First-principles data

compound; space group; case; functional; remark; result
Sn7Se2Te5; C2/m, no. 12; +3% shear strain between [100] and [010]; DFT (LDA); -; "strain energy 4.789 meV/atom; shearing stress (τ) 1.762 GPa"
Ga2AlN2P; P3m1, no. 156; -2% biaxial strain in the (11-20) plane; PET-OMAD-S (machine-learned potential); -; "strain energy 9.448 meV/atom; mean in-plane stress σ∥ (positive = tensile) -5.680 GPa"
GaAl4P2As3; I-4m2; -0.75% uniaxial strain along [110]; GFN1-xTB (tight binding); -; "strain energy 0.210 meV/atom; stress along the uniaxial loading direction (positive for tension) -0.416 GPa"
Ga4Al2P3As3; P-4m2, no. 115; +3% uniaxial strain along [100]; DFT (r2SCAN); -; "strain energy 7.600 meV/atom; stress along the uniaxial loading direction (positive for tension) 3.709 GPa"
GaN; R3m; -1.6% biaxial strain in the (0001) plane; PET-MAD-S 1.6 (machine-learned potential); -; "strain energy 8.530 meV/atom; mean in-plane stress σ∥ (positive = tensile) -7.619 GPa"
Y3LuB4; Cm, no. 8; -0.8% biaxial strain in the (001) plane; MACE-MPA-0 (machine-learned potential); -; "strain energy 1.532 meV/atom; mean in-plane stress σ∥ (positive = tensile) -1.677 GPa"
In2Al2PAs3; R3m; +3.38% shear strain between [1-100] and [11-20]; PET-OMat-S+D3(BJ) (machine-learned potential); -; "strain energy 2.946 meV/atom; shearing stress (τ) 1.163 GPa"
lonsdaleite Ge; -; +1.2% biaxial strain in the (11-20) plane; rSCAN; -; "strain energy 3.391 meV/atom; mean in-plane stress σ∥ (positive = tensile) 1.906 GPa"
TaNi; P4/nmm, no. 129; +1.5% biaxial strain in the (001) plane; EAM (force field); -; "strain energy 1.567 meV/atom; mean in-plane stress σ∥ (positive = tensile) 1.166 GPa"
MgLa2SiO6; I4/m, no. 87; +2.4% biaxial strain in the (001) plane; MACE-MPA-0 (machine-learned potential); -; "strain energy 12.34 meV/atom; mean in-plane stress σ∥ (positive = tensile) 6.952 GPa"
Hg2SnSiAs4; I-4; +2% biaxial strain in the (001) plane, other dimensions held; SG4; -; "strain energy 8.196 meV/atom; mean in-plane stress σ∥ (positive = tensile) 2.439 GPa"
Ga2NAs; P-4m2; +1.5% shear strain between [110] and [001]; DFT (PBEsol); -; "strain energy 0.755 meV/atom; shearing stress (τ) 0.992 GPa"
ZrGa2-type TiAl2; -; -1% biaxial strain in the (100) plane; PET-MAD-S 1.6 (machine-learned potential); -; "strain energy 2.103 meV/atom; mean in-plane stress σ∥ (positive = tensile) -2.133 GPa"
BaSeSO6; R3, no. 146; +0.8% biaxial strain in the (0001) plane; rVV10; -; "strain energy 0.614 meV/atom; mean in-plane stress σ∥ (positive = tensile) 0.023 GPa"
ordered GaTe0.25S0.75; P3m1, no. 156; -2.25% biaxial strain in the (0001) plane; vdW-DF2; -; "strain energy 8.429 meV/atom; mean in-plane stress σ∥ (positive = tensile) -2.237 GPa"
1T-PtS2; P-3m1; +2.25% shear strain between [1-100] and [0001]; vdW-DF3-opt2; doubtful: it relaxed to a cell whose proportions differ from the given one's by over 8%; "strain energy 1.112 meV/atom; shearing stress (τ) 0.872 GPa"